Q: What does DFT (r2SCAN) give for rhombohedral Sc₂CO in R3̄m?
A: The bulk modulus B0 is 174 GPa.

Task: estimate the r²SCAN+rVV10 result for monoclinic FeLa₂S₄ in P2₁/m.
Answer: cell volume per atom 22.8 A^3/atom

Task: estimate the DFT (r2SCAN) result for AcMn2P2 in I4/mmm.
Answer: density ρ 6.75 g/cm^3, energy above the convex hull of competing phases -2 meV per atom, E_coh 4.38 eV per atom and electronic DOS g(EF) 0.46 per eV per atom

Task: estimate the DFT (r2SCAN) result for orthorhombic MoY₃N₅ in Pbcm.
Answer: density ρ 4.96 g/cm^3, energy above the convex hull of competing phases 123 meV per atom and E_coh 6.03 eV per atom

Q: What does DFT (r2SCAN) give for the (001) surface of orthorhombic AlYB₄ in Pbam?
A: The WF is 3.26 eV.

Q: What does r²SCAN+rVV10 give for orthorhombic GeSeS in I2₁2₁2₁?
A: The theoretical smallest direct gap is 2.22 eV.

Task: estimate the DFT (r2SCAN) result for the (010) surface of monoclinic AgSnF₅·H₂O in Pc.
Answer: surface energy 0.24 J m-2

Task: estimate the r²SCAN+U result for tetragonal MoFe₂O₆ in P4₂/mnm (remark: not an altermagnet).
Answer: current spin polarization along the optimal direction 0.00 %, max. AM spin splitting 0.00 eV and mean altermagnetic spin-splitting energy ⟨ΔE⟩ 0.000 eV